Simulation summary

We ran DFT (r2SCAN) on F₆Na₂Th in Immm, #71 and found that its cell volume per atom is 14.3 Å^3/atom.
When Cs₄Mo₂O₉ in Cm, #8 is calculated with r2SCAN+U, the cell volume per atom is 22.4 Å^3/atom.